| Compound | Space group | System | Method | Remark | Result |
|---|---|---|---|---|---|
| Fe13Ge3 | Pm-3m, no. 221 | Co(Ge), 1/6 substitution | DFT (r2SCAN) | - | energy of substitution -0.51 eV |
| Ta2Co | I4/mcm, no. 140 | - | AM05 | doubtful: the average over energy may be far from the value at the Fermi level itself, and can even change the other way | mean density of states in a window of roughly ±0.4 eV centred on EF 0.927 states/eV per atom |
| In2Ga2Al3P7 | R3m, no. 160 | V(Ga)^0 (site 2 of 2), 42 atoms per supercell | optB88-vdW | doubtful: the moment doesn't fit the electron count, so bands are partly filled on this k-mesh | total spin magnetic moment of the cell 2.082 μB; largest local spin magnetic moment μ_spin 0.239 μB |
| Ga2SSeTe | Cm, no. 8 | P(S), 1/6 substitution | vdW-DF2 | - | energy of substitution 1.21 eV |
| WSTe | - | sheet | r²SCAN+rVV10 | - | theoretical largest gap near EF 1.349 eV; theoretical gap between the highest occupied and lowest unoccupied levels 1.349 eV |
| hafnium molybdate | - | V(O)^0 (2-fold site) in a sheet, 33 atoms per supercell | hybrid DFT (HSE06) | - | theoretical largest gap near EF 2.710 eV; theoretical gap between the highest occupied and lowest unoccupied levels 2.070 eV |
| stannite copper cadmium tin sulphide | - | Pd(Sn), 1/4 substitution | DFT-PBEsol | - | theoretical gap between the highest occupied and lowest unoccupied levels 0.000 eV |
| TaNb2WCo12 | P3m1, no. 156 | Hf(Nb) (site 1 of 2), 1/6 substitution | DFT (r2SCAN) | - | cell length a 5.107 angstrom; unit-cell parameter c 8.212 angstrom; average of the 12 shortest interatomic distances from the doping site 2.600 angstrom; relative change in mean atomic volume 0.445 % |
| MoSTe | Pnma, no. 62 | Cl(S), 1/8 substitution | HSE06+D3(BJ) | - | theoretical largest gap near EF 0.859 eV; theoretical gap between the highest occupied and lowest unoccupied levels 0.000 eV |
| In3AsSSe2 | Pmn2_1, no. 31 | - | DFT-PBEsol | doubtful: the gap is so narrow that the bands may be crossed or inverted | theoretical lowest direct band-gap energy E_dir 0.044 eV |
| La2Y2Ge2O | I4/mmm, no. 139 | N(O), 1/5 substitution | hybrid DFT (HSE06) | - | energy of substitution 2.37 eV |
| ordered Sn0.5Ge0.5Se | P2_1/c, no. 14 | - | r²SCAN+rVV10 | - | mean bond length at the Se site for 3-fold coordination 2.666 angstrom |
| Co2CuSn4(0001) surface | R-3m, no. 166 | 8.7-Å-thick slab | DFT-PBEsol | - | mean density of states in a window of roughly ±0.2 eV centred on EF 0.583 states/eV per atom |
| LaAgSeTe | R-3m, no. 166 | - | DFT-PBEsol | doubtful: the cell is unstable against strain in DFT | second-order elastic constant C11 78.67 GPa; second-order elastic constant C12 46.29 GPa; second-order elastic constant C13 42.92 GPa; second-order elastic constant C33 72.44 GPa; second-order elastic constant C44 -70.57 GPa |
| ZrRhAs | F-43m, no. 216 | - | DFT-PBEsol | - | wavenumber of the lowest-lying optical phonon at the Brillouin zone centre (negative if imaginary) 196.1 cm⁻¹ |
| RbLiRuF6 | P312 | (11-20) surface, 5.3 Å film | DFT (r2SCAN) | doubtful: the run may have ended in a false, metastable or unconverged electronic or spin state | E_vac − E_VBM 6.28 eV |
| YNi2Al2 | I4/mmm | - | DFT-PBEsol | - | mean density of states in a window of roughly ±0.2 eV centred on EF 0.659 states/eV per atom; G_VRH 39.91 GPa; E_Hill 107.7 GPa; second-order elastic constant C11 153.1 GPa; second-order elastic constant C12 99.05 GPa; second-order elastic constant C13 102.1 GPa |
| Pt3PdCoNiSi6 | Pm | - | SOGGA | - | ΔEf -0.68 eV atom⁻¹ |
| MgZn2WN4 | I-42m | Au substituting for Mg, 1 in 5 | DFT (LDA) | - | total spin magnetic moment of the cell 0.997 μB; largest local spin magnetic moment μ_spin 0.298 μB |
| SrCaNF | R3m | (11-20) surface, 7.2 Å film | DFT (r2SCAN) | - | electron affinity (EA) 1.61 eV |
| FeCo4(110) surface | I4/m, no. 87 | 13.2-Å-thick slab | EAM (force field) | - | surface energy per unit area 2.22 J/m2 |
| Fe5Co6Si | Immm, no. 71 | V(Fe)^0 (site 2 of 3), 24 atoms per supercell | DFT-PBEsol | - | mean density of states in a window of roughly ±0.4 eV centred on EF 0.702 states/eV per atom; spin polarisation near the Fermi level -40.16 %; total spin magnetic moment of the cell 41.69 μB; largest local spin magnetic moment μ_spin 2.776 μB |
| AlB2-type niobium diboride | P6/mmm, no. 191 | Pd(Nb), 1/8 substitution | DFT (r2SCAN) | doubtful: it includes the strain energy of another functional's geometry | energy of substitution 3.37 eV |
| Mg2Cd2S2TeSe | Pm, no. 6 | - | MACE-MPA-0 (machine-learned potential) | - | vt (polycrystal) 1.959 km/s; ΘD (elastic) 214.8 K |
| Al2BP2As | P3m1, no. 156 | Pb(Al) (site 4 of 4), 1/16 substitution | r²SCAN+rVV10 | - | energy of substitution 3.10 eV |
| CrIr3(111) surface | Pm-3m, no. 221 | 4.4-Å-thick slab | DFT-PBEsol | - | surface energy per unit area 2.78 J/m2 |
| PrFe2Si2 | I4/mmm, no. 139 | - | DFT-PBEsol | - | theoretical Eg 0.00 eV |
| In4HgSeTe2 | P2/m, no. 10 | V(In)^0 (next to 1 Hg, 2 Se and 3 Te), 32 atoms per supercell | hybrid DFT (HSE06) | - | mean density of states in a window of roughly ±0.4 eV centred on EF 0.310 states/eV per atom |
| Pt3TeS2Se3 | Cm, no. 8 | two-dimensional crystal, 1-layer | r²SCAN+D3(BJ) | doubtful | E_vac − E_VBM 5.61 eV |
| MgCd2Sn3O6 | P1, no. 1 | S(O) (next to 2 Cd and 2 Sn), 1/12 substitution | TPSSh | - | theoretical largest gap near EF 2.338 eV; theoretical gap between the highest occupied and lowest unoccupied levels 2.338 eV |
| Au3In | Pm-3m | neutral In-on-Au antisite, 32-atom cell, Au-rich | DFT (r2SCAN) | - | formation energy 0.59 eV |
| AgIn3P2Se2 | P-4m2, no. 115 | Pb(In) (next to 4 P), 1/12 substitution | r²SCAN+rVV10 | - | energy of substitution 1.64 eV |